| Compound | Symmetry | Method | Result |
|---|---|---|---|
| NaRaIrH6 | F-43m | r2SCAN shifted to the HSE06 gap | static refractive index n(0) 1.89; high-frequency dielectric constant ε∞ 3.56; refractive index at a wavelength of 589 nm 1.93; reciprocal dispersive power 30; lowest photon energy with direct absorption coefficient α_dir ≥ 1 μm⁻¹ 4.86 eV; calculated excess of the optical onset over the energy gap 0.34 eV |
| cuprosklodowskite (CuU2Si2O10(OH)2·6H2O) | - | r2SCAN+U | total magnetic moment per atom 0.0 Bohr magnetons per atom |